DFT results

At the r2SCAN+SOC level, Hf2WC2N (Imm2, #44) shows a formation energy per atom of -0.9 eV/atom.

At the GAM level, Ba3Sr3SnPb2Ge3 (C2, #5) shows a formation energy per atom of -0.2 eV/atom.

According to DFT-LDA, Sn2Pb3Se2Te3 (Imm2, #44) (remark: doubtful: it includes the strain energy of another functional's geometry) has a formation energy per atom of -0.4 eV/atom.

According to HSE06 hybrid DFT, zirconium tantalum platinum germanide (ZrTa3Pt2Ge4) (P1, #1) (P1-ordered, unlike-pair fraction 44%) (remark: doubtful: it includes the strain energy of another functional's geometry) has a formation energy per atom of -0.5 eV/atom.

At the HSE06 hybrid DFT level, La2Lu2SiGeO (Cmcm) (remark: doubtful: it includes the strain energy of another functional's geometry) shows a formation energy per atom of -1.5 eV/atom.

At the SevenNet-0 (machine-learned potential) level, YCu2BiO2Se2 (Cm, #8) shows a formation energy per atom of -1.3 eV/atom.

At the optPBE-vdW level, Co7NiGe4 (C2/m) shows a formation energy per atom of -0.1 eV/atom.

According to mBEEF, chromium molybdenum nitride (Cr4MoN3) (P63/mmc, #194) has a formation energy per atom of -0.4 eV/atom.

At the DFT (PBEsol) level, sodium iron hafnium telluride (NaFeHfTe4) (Cm, #8) shows a formation energy per atom of -0.5 eV/atom.

At the DFT (PBEsol) level, Ti3Si (Cmcm) shows a formation energy per atom of -0.5 eV/atom.

According to SCAN, hafnium tantalum tin sulfide (HfTaSnS6) (P3m1, #156) (remark: doubtful: it includes the strain energy of another functional's geometry) has a formation energy per atom of -1.1 eV/atom.

According to DFT-LDA, Sr2C3 (Pnnm) (remark: doubtful: it includes the strain energy of another functional's geometry) has a formation energy per atom of 0.0 eV/atom.

According to LAK, the Pt-Ag-Cu-Al compound Pt2AgCu3Al2 (R3m, #160) (remark: doubtful: it includes the strain energy of another functional's geometry) has a formation energy per atom of -0.4 eV/atom.

According to DFT (PBEsol), W5V3 (Cmmm) has a formation energy per atom of -0.1 eV/atom.

According to MACE-MPA-0 (machine-learned potential), hafnium zirconium titanium nitride (HfZr2TiN4) (C2, #5) has a formation energy per atom of -1.7 eV/atom.

At the HSE06 hybrid DFT level, HfTiAsSb (P3m1) (P3m1 order with 38% unlike pairs) (remark: doubtful: it includes the strain energy of another functional's geometry) shows a formation energy per atom of -0.8 eV/atom.

According to HSE06 hybrid DFT, Au2CdSiS3Te (Cm, #8) has a formation energy per atom of -0.3 eV/atom.

At the r2SCAN meta-GGA level, Ir3RuS8 (R-3) shows a formation energy per atom of -0.5 eV/atom.

According to DFT (PBEsol), Zn6Te5Se (C2/m, #12) has a formation energy per atom of -0.2 eV/atom.

According to DFT-LDA, Nb2Re2S5Te3 (P3m1, #156) (remark: doubtful: it includes the strain energy of another functional's geometry) has a formation energy per atom of -0.6 eV/atom.

According to DFT (PBEsol), LaYMgAl (P4mm) has a formation energy per atom of -0.2 eV/atom.

At the MACE-MPA-0 (machine-learned potential) level, YInOSe2 (P4/nmm) shows a formation energy per atom of -1.8 eV/atom.

At the HSE06+D3(BJ) level, Sr3Bi2O4Te2 (R-3m, #166) shows a formation energy per atom of -1.7 eV/atom.

According to r2SCAN meta-GGA, BeZnSi2As4 (I-42m, #121) has a formation energy per atom of -0.3 eV/atom.

At the r2SCAN+rVV10 level, Ni2Cu7 (Immm) (remark: doubtful: it includes the strain energy of another functional's geometry) shows a formation energy per atom of 0.0 eV/atom.

At the SCAN level, hafnium nickel silicide (Hf2Ni3Si4) (P-3m1, #164) (remark: doubtful: it includes the strain energy of another functional's geometry) shows a formation energy per atom of -0.4 eV/atom.

At the vdW-DF2 level, GeSe3 (P21/m, #11) shows a formation energy per atom of -0.1 eV/atom.

At the DFT (PBEsol) level, Mg3ZnSn2Si2O12 (P1, #1) shows a formation energy per atom of -2.3 eV/atom.

At the rVV10 level, BiSb3Te3 (R-3m, #166) shows a formation energy per atom of -0.1 eV/atom.

At the DFT (PBEsol) level, Ta3Nb2Ru3 (Cmmm) shows a formation energy per atom of -0.2 eV/atom.

According to MS-B86bl, the Co-Ru compound Co5Ru4 (I4/mmm, #139) (remark: doubtful: it includes the strain energy of another functional's geometry) has a formation energy per atom of 0.2 eV/atom.

According to r2SCAN meta-GGA, the Ti-Co-Ni-Cu compound TiCoNiCu (Pmmm, #47) has a formation energy per atom of -0.2 eV/atom.